First-principles data

the titanium tantalum oxide Ti2TaO6 (C2/m, no. 12) was studied in r2SCAN+U, where its absolute local spin moment on Ti including SOC equals 0.34 Bohr magnetons.

the Fe-Pt compound Fe3Pt5 (Ibam, no. 72) was studied in r2SCAN meta-GGA, where its absolute local spin moment on Fe including SOC equals 3.39 Bohr magnetons, its absolute local spin moment on Pt including SOC equals 0.38 Bohr magnetons and its total spin magnetization with SOC equals 11.68 μB per formula unit.

Within r2SCAN meta-GGA, the Co-Ir-Zn-Al compound CoIrZnAl (F-43m, no. 216) is found to have an absolute local spin moment on Co including SOC of 1.23 Bohr magnetons.

Bi2MgMnS4Cl2 (C2/m, no. 12) was studied in r2SCAN meta-GGA, where its absolute local spin moment on Mn including SOC equals 4.29 Bohr magnetons.

the strontium iron gold oxide Sr2FeAuO6 (C2/m, no. 12) was studied in r2SCAN+U, where its absolute local spin moment on Fe including SOC equals 3.82 Bohr magnetons.

LiEuGdTe3 (C2/m) was studied in r2SCAN+rVV10, where its absolute local spin moment on Eu including SOC equals 6.86 Bohr magnetons and its absolute local spin moment on Gd including SOC equals 7.01 Bohr magnetons.

Within r2SCAN+U, CaCoTeO6 (C2, no. 5) is found to have an absolute local spin moment on Co including SOC of 0.91 Bohr magnetons and a total spin magnetization with SOC of 1.00 μB per formula unit.

the barium indium americium oxide Ba4In2Am2O11 (Amm2, no. 38) was studied in r2SCAN meta-GGA, where its absolute local spin moment on Am including SOC equals 4.35 Bohr magnetons.

the niobium vanadium tin carbide Nb2V4Sn3C3 (C2/c, no. 15) was studied in r2SCAN meta-GGA, where its absolute local spin moment on V including SOC equals 0.74 Bohr magnetons.

Within r2SCAN+rVV10, U2H2I3Br (P3m1) is found to have an absolute local spin moment on U including SOC of 2.22 Bohr magnetons.

Within r2SCAN meta-GGA, Nb6WMn (I4/mmm) is found to have an absolute local spin moment on Mn including SOC of 3.01 Bohr magnetons.

Within r2SCAN+rVV10, the potassium thallium silver bromide KTlAgBr6 (C2, no. 5) is found to have an absolute local spin moment on Ag including SOC of 0.31 Bohr magnetons.

the Ti-Mn-Fe-Sn compound TiMnFeSn (F-43m, no. 216) was studied in r2SCAN meta-GGA, where its absolute local spin moment on Ti including SOC equals 1.08 Bohr magnetons, its absolute local spin moment on Mn including SOC equals 3.60 Bohr magnetons, its absolute local spin moment on Fe including SOC equals 2.74 Bohr magnetons and its total spin magnetization with SOC equals 4.87 μB per formula unit.

the potassium plutonium titanium oxide KPuTiO6 (P-31c, no. 163) was studied in r2SCAN+U, where its absolute local spin moment on Pu including SOC equals 1.12 Bohr magnetons and its total spin magnetization with SOC equals 0.96 μB per formula unit.

Within r2SCAN meta-GGA, the Hf-Mn-Ga compound Hf3Mn2Ga4 (C2/m, no. 12) is found to have an absolute local spin moment on Mn including SOC of 3.36 Bohr magnetons.

Within r2SCAN+rVV10, PbIn2PaBr8 (P2/m) is found to have an absolute local spin moment on Pa including SOC of 0.89 Bohr magnetons and a total spin magnetization with SOC of 0.93 μB per formula unit.